We ran ωB97X-D3(BJ) on the transition state of the gas-phase reaction Zr(N(CH3)2)4 + Si(NH2)4 → Zr(NHSi(NH2)3)(N(CH3)2)3 + HN(CH3)2 (singlet path; second reactant: a molecular model of an amino group; surface modeled: silicon nitride) (remark: another of the model's groups binds in the highest saddle, which may lie too low) and found that its Zr-N distance (breaking bond) is 2.35 Å, its Zr-N Mayer bond order (breaking bond) is 0.47, its H-N distance (breaking bond) is 1.21 Å, its H-N Mayer bond order (breaking bond) is 0.53, its Zr-N distance (forming bond) is 2.42 Å and its Zr-N Mayer bond order (forming bond) is 0.41.
We ran ωB97X-D3(BJ) on the gas-phase reaction Zr(N(CH3)2)4 + SiH3OH → Zr(N(CH3)2)3(OSiH3) + HN(CH3)2 (second reactant: a molecular model of a lone silanol, in its smallest model; surface modeled: silica) and found that its Zr-N distance (reacting bond in the first reactant) is 2.05 Å, its Zr-N Mayer bond order (reacting bond in the first reactant) is 0.90, its Hirshfeld charge on the Zr in the first reactant is 0.67 e, its H-O distance (reacting bond in the second reactant) is 0.96 Å and its H-O Mayer bond order (reacting bond in the second reactant) is 0.94.
We ran B3LYP-D4/C-PCM on the second transition state in the aqueous cleavage of the Zr-N bond of Zr(OH)3-NH2 (a cluster model of the oxidised surface of a nitride of Zr) by H3PO4 (3 further explicit waters, etchant at 1 mol/L, a path on which the metal first binds the new group; at this point: Zr-O forms) and found that its Zr-N distance (bond to the leaving group) is 2.353 Å, its magnitude of the imaginary frequency is 143 cm-1, its Zr-O distance (forming bond) is 3.000 Å and its angle between the forming bond and the bond to the leaving group is 125 degrees.
We ran B3LYP-D4/C-PCM on the third transition state in the aqueous cleavage of the Zr-N bond of ZrF3-NHZr(OH)3 (a cluster model of the oxidised surface of a nitride of Zr) by H2O2 (keeping its O-O bond) (3 further explicit waters, etchant at 1 mol/L, a path on which the metal first binds the new group; at this point: Zr-O forms and Zr-N breaks) and found that its Zr-N distance (bond to the leaving group) is 3.506 Å and its magnitude of the imaginary frequency is 93 cm-1.
We ran ωB97X-D3(BJ) on gaseous Zr(NEtMe)⁻ (triplet, anion of: (ethylmethylamido)zirconium) and found that its Zr-N distance is 2.082 Å.
We ran B3LYP-D4/C-PCM on the first transition state in the aqueous cleavage of the Zr-N bond of Zr(OH)3-NHZr(OH)3 (a cluster model of the oxidised surface of a nitride of Zr) by HCl (3 further explicit waters, etchant at 1 mol/L, its parts already together, a path on which the metal first binds the new group; at this point: Zr-Cl forms) and found that its Zr-N distance (bond to the leaving group) is 2.238 Å, its magnitude of the imaginary frequency is 64 cm-1, its Zr-Cl distance (forming bond) is 3.483 Å and its angle between the forming bond and the bond to the leaving group is 69 degrees.
When the first intermediate in the aqueous cleavage of the Zr-N bond of Zr(OH)3-NHZr(OH)3 (a cluster model of the oxidised surface of a nitride of Zr) by HF2⁻ (3 further explicit waters, etchant at 1 mol/L, a path on which the metal first binds the new group; at this point: with the bond whole and a new group other than water on the metal) is calculated with B3LYP-D4/C-PCM, the Zr-N distance (bond to the leaving group) is 2.309 Å, the Zr-F distance (new bond) is 2.012 Å and the angle between the new bond and the bond to the leaving group is 162 degrees.
When the intermediate in the aqueous cleavage of the Zr-N bond of ZrF3-NHZr(OH)3 (a cluster model of the oxidised surface of a nitride of Zr) by HF (3 further explicit waters, etchant at 1 mol/L, a path on which the metal first binds the new group; at this point: with the bond whole and a new group other than water on the metal) is calculated with B3LYP-D4/C-PCM, the Zr-N distance (bond to the leaving group) is 2.290 Å, the Zr-O distance (new bond) is 2.260 Å and the angle between the new bond and the bond to the leaving group is 93 degrees.
We ran ωB97X-D3(BJ) on gaseous Zr(NEtMe)2⁻ (doublet, anion of: bis(ethylmethylamido)zirconium) and found that its Zr-N distance (center to ligand) is 2.073 Å and its N-Zr-N angle is 131 degrees.
We ran ωB97X-D3(BJ) on the reactant complex of the gas-phase reaction Zr(N(CH3)2)4 + cyclo[NHSiH2NHSiH2] → Zr(cyclo[NSiH2NHSiH2])(N(CH3)2)3 + HN(CH3)2 (singlet; second reactant: a molecular model of a silazane ring of two Si; surface modeled: silicon nitride) and found that its Zr-N distance (bond that the reaction breaks) is 2.30 Å, its Zr-N Mayer bond order (bond that the reaction breaks) is 0.40, its H-N distance (bond that the reaction breaks) is 1.01 Å, its H-N Mayer bond order (bond that the reaction breaks) is 0.91, its Zr-N distance (bond that the reaction forms) is 2.45 Å and its Zr-N Mayer bond order (bond that the reaction forms) is 0.32.